the study of doping limits (r²SCAN+rVV10, against HSE06's band edges) predicts that Ga3AlP4 (space group I-42m) has a n-type doping limit below the conduction-band bottom of -0.30 eV and a p-type doping limit above the valence-band top of -0.40 eV. the study of doping limits (r²SCAN+rVV10, against HSE06's band edges) gives CuAu-I ordered InGaAs2 (space group P-4m2) a n-type doping limit below the conduction-band bottom of -0.78 eV, a p-type doping limit above the valence-band top of -0.66 eV and a lower doping limit of -0.78 eV. the study of doping limits (r²SCAN+rVV10, against HSE06's band edges) gives HfSe3 (space group P21/m) a n-type doping limit below the conduction-band bottom of -0.34 eV and a p-type doping limit above the valence-band top of -0.83 eV. the study of doping limits (r²SCAN, against HSE06's band edges) gives bismuth tetroxide (space group C2/c) a n-type doping limit below the conduction-band bottom of -0.17 eV and a p-type doping limit above the valence-band top of 0.84 eV. the study of doping limits (r²SCAN, against HSE06's band edges) predicts that Hf2TiO6 (space group P42/mnm) has a n-type doping limit below the conduction-band bottom of 0.10 eV and a p-type doping limit above the valence-band top of 1.26 eV. the study of doping limits (r²SCAN+rVV10, against HSE06's band edges) predicts that Ag2MgSiSe4 (space group Pmn21) has a n-type doping limit below the conduction-band bottom of 1.03 eV and a p-type doping limit above the valence-band top of -0.02 eV. the study of doping limits (r²SCAN, against HSE06's band edges) gives KInS2 (space group P63/mmc) a n-type doping limit below the conduction-band bottom of 0.56 eV and a p-type doping limit above the valence-band top of 0.61 eV. the study of doping limits (r²SCAN, against HSE06's band edges) predicts that BaMgO2 (space group Cmcm) has a n-type doping limit below the conduction-band bottom of -0.15 eV.